amorphous In-Zn oxide (In:Zn = 5:1), O atom (bonded to 2 In and 2 Zn at 1.95 to 2.30 Å), defect-free, quenched sample 1; r2SCAN with semicore states (remark: such values missed their lab check; a learned potential made the glass); ¹⁷O C_Q 1.29 MHz
F-loss channel forming TiF₃(AsH₃)⁻ in DEA to gaseous TiF₄(AsH₃); PBE0-D3(BJ)//ωB97X-D3(BJ) (remark: not checked against measurements); thermochemical threshold at 0 K 4.61 eV
bare Cu(111) versus amorphous SiO2 with 4.1 OH per nm², initial uptake of bis(tert-butylimido)bis(dimethylamido)molybdenum with no inhibitor, precursor at 10 Pa; transition-state theory on r2SCAN+rVV10 (no better than guessing on published processes) (remark: this method missed its lab check on sticking probabilities; first steps on ideal surfaces, not a film's selectivity; one patch of a glass that a learned potential made; the limits are for a further step that takes 1 s or no time; the slab has a lower form; this approach missed its lab check on selectivity; uptake on SiO2 may be too high); log10 uptake-rate ratio, Cu(111) over SiO₂, at 350 °C (lower bound) -2.0; orders of magnitude by which uptake on Cu(111) is faster than on SiO₂ at 350 °C, upper limit -0.3
3C-SiC (F-43m) with As on 6.25% of the Si sites (3.0×10²¹ cm⁻³), periodic array of neutral dopants, at the undoped r2SCAN lattice, no spin-orbit coupling; DFT-r2SCAN (remark: the same calculation in HSE06 missed its lab check); Drude effective mass of the dopant-free host with as many conduction electrons, modelled with rigid bands 0.413 m_e; unscreened Drude plasma frequency of the pure host with equivalent rigid-band electron doping 3.18 eV